DFT results

compound & symmetry & system & method & A$_{iso}$(¹³C) [MHz] & dipolar part of the ¹³C hyperfine interaction, (A∥ − A$_{iso}$)/2 [MHz] & Voronoi spin population of the atom [electrons] & net s-electron spin within the atom's projector augmented-wave sphere [electrons] & site-projected net spin of p character (PAW sphere) [electrons] \\
\hline
4H-silicon carbide & P6$_3$mc, No. 186 & Ga replacing Si adjacent to vanadium replacing Si, 4H polytype, charge -1, spin 1/2, on the hexagonal site of Si and the quasi-cubic site of Si, about Cs symmetry, nucleus: C with 2 Si at 1.84 Å, 1 V at 1.92 Å and 1 Ga at 2.02 Å, 1.92 Å from the atom with the most spin & hybrid DFT (HSE06) & -23.6 & -2.01 & -0.028 & -0.004 & -0.025 \\
diamond (carbon) & - & Mg on a lattice site adjacent to S on a lattice site (Mg$_\text{C}$–S$_\text{C}$), charge +1, spin 1/2, about C3v symmetry, nucleus: C with 3 C at 1.47 to 1.59 Å and 1 Mg at 1.82 Å, with the most spin, mean of 3 alike & hybrid DFT (HSE06) & 39.3 & 22.9 & 0.184 & 0.010 & 0.123 \\